DFT-HSE06 gives an O vacancy near the interface of the (001) face of monoclinic HfO2 on amorphous SiO2 (5.9 Å into monoclinic HfO2 from interface 2, site bonded to 3 Hf) (remark: one site in one model; this method missed its lab check) an optical level for charge +2 to +1, above the valence-band maximum of monoclinic HfO2 of 5.08 eV, a relaxation energy after the vertical transition from charge +2 to +1 of 1.30 eV, an optical level for charge +1 to +2, above the valence-band maximum of monoclinic HfO2 of 2.42 eV, a relaxation energy after the vertical transition from charge +1 to +2 of 1.37 eV and a mass-weighted structural difference between the equilibrium geometries in charge states +2 and +1 of 4.0 amu^½ Å.
r2SCAN+rVV10 gives one He atom in glassy Nb2O5 (energetically preferred site in one glass model, centered 3.05 Å from the nearest atom of the unperturbed network, closest approach He–O at 3.06 Å, guest at rest) (remark: a learned potential made the glass) an ω_harm of the guest (highest mode, fixed host) of 110 cm-1, a 2nd highest harmonic normal-mode frequency of the gas species with the glass network fixed of 80 cm-1 and a rigid-host harmonic frequency ω of guest mode 3 (in descending order of frequency) of 70 cm-1.